amorphous In-Ga-Zn oxide (In:Ga:Zn = 2:1:2), O atom (bonded to 3 In and 1 Zn at 2.06 to 2.23 Å), defect-free, quenched sample 6 by r²SCAN with semicore states (remark: such values missed their lab check; a learned potential made the glass) => ¹⁷O quadrupole coupling constant (C_Q) -3.44 MHz
Si2N2O (space group Cmc21), N on O's site, charge 0, Cs symmetry, atom: the defect's N, with 2 Si as neighbours by DFT (r2SCAN) => single-atom spring constant k_max along the stiffest direction with all other atoms clamped 52.6 eV/Å², on-site IFC (intermediate axis, other atoms fixed) 8.82 eV/Å², on-site force constant along the softest direction (all other atoms fixed) 6.32 eV/Å²
hafnium zirconate (HfZrO4) (space group Pc), complex of Si substituting for Hf and an O vacancy, on the O site with 2 Hf + 1 Zr neighbours at a mean 2.11 Å, net spin 1 μB at charge -1 and 0 μB at charge -2 by DFT (r2SCAN) (remark: it has rearranged away from the named sites; this method missed its lab check) => (-1/-2) double acceptor level above the valence band 4.03 eV, (-1/-2) double acceptor level below the conduction band 0.44 eV
monoclinic hafnium dioxide (space group P2_1/c), complex of C substituting for O and Si substituting for Hf, on the O site with 4 Hf neighbours at a mean 2.20 Å, net spin 1 μB at charge +1 and 0 μB at charge 0 by HISS (remark: it has rearranged away from the named sites; one charge is never the lowest (negative U); the host also self-traps holes; such values missed their lab check) => PL FWHM (0 K, hole capture, initial charge 0) 0.56 eV
tantalum mononitride (TaN) (space group P-6m2), interstitial Br (Br_{i}) diffusion, at rest Br takes a site of N and pushes that atom out by r²SCAN+rVV10 on rescaled r²SCAN geometries (remark: not checked against measurements; the small cell strains the interstitial, raising its energy; the small cell strains the saddle, raising its energy; a lower path may have been missed; reaching this path from the most stable site may cost more) => diffusion barrier along [001] without ZPE correction 5.45 eV, diffusion barrier along [001] with r2SCAN zero-point correction 5.43 eV
hydroxyl-terminated wurtzite ZnO(0001) with bridging OH at a surface density of 5.6 nm⁻², surface Zn atom (bonded to 4 O; 1.3 Å below the adsorbate-free surface's top heavy atom; one of 2 alike) beside intact adsorbed NH3, coverage 0.92 per nm² by r²SCAN on r²SCAN+rVV10 geometries (remark: the slab has an unscreened polarization field; a bond of the surface opens) => net Bader charge of the zinc atom in the ground state 1.28 e, atoms-in-molecules (AIM) charge on Zn with the core vacancy present and its charge counted 1.84 e
Cu2Al3 (space group P-3m1), free-standing 0.74 nm diameter [10-10] nanowire, 21 atoms per repeat, as Al13Cu8, 300 K, current along the wire, by projection on atomic spheres by DFT (r2SCAN) (remark: partly reconstructed from the ideal cut) => relative contribution of under-coordinated atoms to the ballistic conductance 84.0 %
HfS2 (P-3m1) with 11.1% of the Hf sites occupied by Ta (1.7×10²¹ cm⁻³), bulk layered crystal, periodic array of neutral dopants, at the undoped r2SCAN+rVV10 lattice, no spin-orbit coupling by LAK on r²SCAN+rVV10 geometries (remark: the same calculation in HSE06 missed its lab check; the mass is rough, as the band is strongly mixed) => electron optical effective mass 0.785 m_e, Drude plasma frequency 1.71 eV
OH-terminated α-cristobalite SiO2(101) bearing 4.9 single Si–OH groups per square nanometer, O atom (in C7H9O3Ru; bonded to O and C; one of 2 alike) of the adsorbed product of the step O-Ru(EtCp)* + O3 → O-Ru(EtCpO3)* (earlier: Ru(EtCp)(dmpd) binds at O-H and loses dmpd as Hdmpd; dmpd = 2,4-dimethylpentadienyl), coverage 0.61 per nm² by PBEsol ΔSCF on r²SCAN+rVV10 geometries (remark: not checked against measurements; the product may have lower forms; less sure, as electrons probably drifted into a level that the hole pulls down) => O 1s core-electron binding energy shift (ΔCEBE) relative to O bound to O in an isolated O3 molecule -2.71 eV
5-layer stack of InSe in AbbA BccB CaaC BccB CaaC stacking, sites lettered from the bottom, anions in capitals by HSE06 on r²SCAN+rVV10 geometries (remark: not checked against measurements) => zone-center conduction-band minimum (CBM) measured from the upper-surface vacuum level -4.452 eV, CBM weight on layer 1 from the bottom 13 %, CBM weight on layer 2 from the bottom 23 %, CBM weight on layer 3 from the bottom 28 %, CBM weight on layer 4 from the bottom 22 %, CBM weight on layer 5 from the bottom 13 %
tungsten disulphide (WS2) (space group P6_3/mmc), 2H polytype, in tension along [10-10], other stresses relaxed by r²SCAN+rVV10 => true tensile stress σ at ε = 30% 28.2 GPa
Ni at the (20-21)[1-210] symmetric tilt grain boundary in hcp Ru, substituting for Ru 1.3 Å from the boundary plane, one solute atom per 0.72 nm² by DFT (r2SCAN) (remark: this method missed its lab check) => energy of the segregated solute minus that of the solute on a substitutional site in bulk Ru -0.29 eV